According to DFT (PBEsol), Sr4Sn3O10 [I4/mmm] has an electron effective mass m* of 0.30 m_e.